Calculated properties

underdense amorphous InGaZnO4 of density 4.75 g/cm³, O atom (bonded to 2 In and 1 Ga; 2.88 Å from the defect) at interstitial H (charge -1; as H on metal; nearest metals Ga at 1.6 Å, Ga at 2.0 Å, Ga at 2.8 Å, Zn at 3.3 Å and In at 3.4 Å) | r2SCAN (remark: not checked against measurements; a learned potential made the glass; usually not the lowest form at this charge; without the cell's charged background, about 0.2 eV higher per unit of positive charge; with the core hole its sign may differ) | initial-state contribution to the O 1s binding energy shift from the average over O atoms in the defect-free film -0.24 eV | initial-state contribution to the O 1s binding energy shift, referenced to the same atom with no defect present -0.18 eV